When a (101) slab of triclinic Nb$_6$LiO$_{12}$ (P$\bar{1}$, #2) is calculated with RPBE, the non-dissociative N$_2$ adsorption energy with the RPBE functional is -0.58 eV. We ran DFT (r2SCAN) on tetragonal VPrO$_4$ (I4$_1$/amd, #141) and found that its cell volume per atom is 14.8 Å3/atom. When trigonal Al$_4$Hf$_{12}$C$_9$ (P$\bar{3}$1m, #162) is calculated with DFT (r2SCAN), the cell volume per atom is 14.5 Å3/atom. We ran DFT (r2SCAN) on trigonal Bi$_7$Gd$_{17}$O$_{36}$ (P3m1, #156) (remark: the magnetic order is undecided) and found that its largest atomic magnetic moment is 6.88 μ_B, its magnetization is 0.09 T and its energy of the lowest non-ferromagnetic order relative to the ferromagnetic state is -4 meV per magnetic atom.